Au$_2$AgSn in Pm, monoclinic, fixed Au$_2$InSn cell; GGA-PBEsol; average nearest-neighbor distance: 2.779 Å; average of the 7 shortest interatomic distances from the Ag site: 2.926 Å
Mo$_2$PtNi in Pmm2, orthorhombic, fixed Mo$_2$PtAg cell; r2SCAN meta-GGA; average nearest-neighbor distance: 2.726 Å; average of the 12 shortest interatomic distances from the Ni site: 2.795 Å
InAlS3 in R3m, +2.25% biaxial strain in the (0001) plane, other dimensions held; r²SCAN+D3(BJ); average nearest-neighbor distance: 2.365 Å; min. In–1NN distance: 2.540 Å; maximum distance from In to its first-shell neighbors: 2.733 Å
SnTe in R-3m, rhombohedral, +1.5% biaxial (0001) strain at constant perpendicular cell length; r²SCAN+rVV10; average nearest-neighbor distance: 2.954 Å; min. Sn–1NN distance: 2.954 Å; maximum distance from Sn to its first-shell neighbors: 2.954 Å
La$_2$AuGe in Amm2, orthorhombic, fixed La$_2$RhGe cell; GGA-PBEsol; average nearest-neighbor distance: 2.835 Å; average of the 9 shortest interatomic distances from the Au site: 3.012 Å
MgVCl$_6$ in R-3, rhombohedral, fixed MgCrCl$_6$ cell; GGA-PBEsol; average nearest-neighbor distance: 2.315 Å; average of the 6 shortest interatomic distances from the V site: 2.291 Å
B$_3$AlAsSb$_3$ in R3m, rhombohedral, fixed B$_3$AlPSb$_3$ cell; r2SCAN meta-GGA; average nearest-neighbor distance: 2.271 Å; average of the 4 shortest interatomic distances from the As site: 2.281 Å
LuPd in Cmcm, orthorhombic, fixed YPd cell; r2SCAN meta-GGA; average nearest-neighbor distance: 2.903 Å; average of the 7 shortest interatomic distances from the Lu site: 2.982 Å
CoPdAgIn in Pmmm, orthorhombic, [001]–[010] shear strain: +3%; r2SCAN meta-GGA; average nearest-neighbor distance: 2.784 Å; min. Ag–1NN distance: 2.784 Å; maximum distance from Ag to its first-shell neighbors: 2.920 Å
RbBe$_2$BO$_3$F$_2$ in R32, rhombohedral, fixed KBe$_2$BO$_3$F$_2$ cell; GGA-PBEsol; average nearest-neighbor distance: 1.595 Å; average of the 6 shortest interatomic distances from the Rb site: 2.765 Å
tetragonal ZrO$_2$, [100]–[001] shear strain: +4.5%; r2SCAN meta-GGA; average nearest-neighbor distance: 2.068 Å; min. Zr–1NN distance: 2.065 Å; maximum distance from Zr to its first-shell neighbors: 2.079 Å
SnPbGe$_3$Si$_3$ in Pm, monoclinic, +1.6% biaxial (001) strain at constant perpendicular cell length; GGA-PBEsol; average nearest-neighbor distance: 2.511 Å; min. Ge–1NN distance: 2.453 Å; maximum distance from Ge to its first-shell neighbors: 2.691 Å
MgCd4Hg3Se8 in P3m1, on the lattice of MgCd4Hg3S8; r2SCAN meta-GGA; average nearest-neighbor distance: 2.535 Å; average of the 4 shortest interatomic distances from the Se site: 2.544 Å
LaScO$_3$ in R-3, rhombohedral, fixed LaYO$_3$ cell; r2SCAN meta-GGA; average nearest-neighbor distance: 2.256 Å; average of the 6 shortest interatomic distances from the Sc site: 2.228 Å
Y$_4$HfZrN$_6$ in C2/m, monoclinic, -3.6% biaxial (001) strain at constant perpendicular cell length; r2SCAN meta-GGA; average nearest-neighbor distance: 2.278 Å; min. N–1NN distance: 2.231 Å; maximum distance from N to its first-shell neighbors: 2.410 Å
Fr2BaSrF6 in Fm-3m, +2% biaxial strain in the (111) plane, other dimensions held; HSE06 hybrid DFT; average nearest-neighbor distance: 2.664 Å; min. Fr–1NN distance: 3.513 Å; maximum distance from Fr to its first-shell neighbors: 3.571 Å
CdAs$_2$ in I4$_1$22, tetragonal, -4.5% biaxial (110) strain at constant perpendicular cell length; HSE06 hybrid DFT; average nearest-neighbor distance: 2.483 Å; min. As–1NN distance: 2.408 Å; maximum distance from As to its first-shell neighbors: 2.648 Å
ordered Sn$_{0.25}$Si$_{0.75}$ in Cm, monoclinic, +3% biaxial (001) strain at constant perpendicular cell length; HSE06 hybrid DFT; average nearest-neighbor distance: 2.455 Å; min. Sn–1NN distance: 2.601 Å; maximum distance from Sn to its first-shell neighbors: 2.642 Å
Ba$_2$Cu$_3$P in Pmm2, orthorhombic, fixed Ba$_2$Pd$_3$P cell; r2SCAN meta-GGA; average nearest-neighbor distance: 2.753 Å; average first-shell bond length around the Cu site: 2.519 Å
Lu$_2$OSeF$_2$ in R-3m, rhombohedral, fixed La$_2$OSeF$_2$ cell; HSE06 hybrid DFT; average nearest-neighbor distance: 2.406 Å; average first-shell bond length around the Lu site: 2.455 Å
Cd$_3$Zn$_5$S$_5$Se$_3$ in P3m1, trigonal, fixed Mg$_3$Zn$_5$S$_5$Se$_3$ cell; r2SCAN meta-GGA; average nearest-neighbor distance: 2.391 Å; average of the 4 shortest interatomic distances from the Cd site: 2.480 Å
LiKMoO$_4$ in I-4, tetragonal, fixed LiAgMoO$_4$ cell; r2SCAN meta-GGA; average nearest-neighbor distance: 1.877 Å; average of the 4 shortest interatomic distances from the K site: 2.508 Å
CsCu$_2$BiCl$_6$ in R-3, rhombohedral, -3% strain along [0001], no Poisson relaxation; r2SCAN meta-GGA; average nearest-neighbor distance: 2.385 Å; min. Cu–1NN distance: 2.215 Å; maximum distance from Cu to its first-shell neighbors: 2.215 Å
ordered HgS$_{0.25}$Te$_{0.75}$ in Amm2, orthorhombic, fixed Cd$_4$STe$_3$ cell; r2SCAN meta-GGA; average nearest-neighbor distance: 2.696 Å; average of the 4 shortest interatomic distances from the Hg site: 2.770 Å
Ga$_4$CO$_4$ in I-4, tetragonal, +1.5% strain along [110], no Poisson relaxation; r2SCAN meta-GGA; average nearest-neighbor distance: 1.889 Å; min. O–1NN distance: 1.880 Å; maximum distance from O to its first-shell neighbors: 1.929 Å
Ra$_2$ZnSeO$_6$ in Fm-3m, cubic, fixed Ra$_2$ZnTeO$_6$ cell; r2SCAN meta-GGA; average nearest-neighbor distance: 2.125 Å; average of the 6 shortest interatomic distances from the Se site: 1.873 Å
YAg$_2$Zn$_2$ in I4/mmm, tetragonal, +2.4% biaxial (110) strain at constant perpendicular cell length; r2SCAN meta-GGA; average nearest-neighbor distance: 2.692 Å; min. Ag–1NN distance: 2.670 Å; maximum distance from Ag to its first-shell neighbors: 2.968 Å
Li$_2$BaSe$_2$ in P-3m1, trigonal, fixed Li$_2$BaS$_2$ cell; r2SCAN meta-GGA; average nearest-neighbor distance: 2.587 Å; average of the 4 shortest interatomic distances from the Se site: 2.554 Å
Ga2S2Te in I41md; r2SCAN meta-GGA (remark: doubtful: two programs disagree under PBEsol); average nearest-neighbor distance: 2.349 Å
AlTaGe in P4/nmm, tetragonal, fixed MgTaGe cell; r2SCAN meta-GGA; average nearest-neighbor distance: 2.787 Å; average of the 9 shortest interatomic distances from the Al site: 2.870 Å
WV$_3$C$_4$ in Amm2, orthorhombic, fixed WSi$_3$C$_4$ cell; r2SCAN meta-GGA; average nearest-neighbor distance: 1.923 Å; average of the 4 shortest interatomic distances from the V site: 1.919 Å
TaCrN in P4/nmm, tetragonal, fixed ZrCrN cell; r2SCAN meta-GGA; average nearest-neighbor distance: 2.123 Å; average of the 5 shortest interatomic distances from the Ta site: 2.257 Å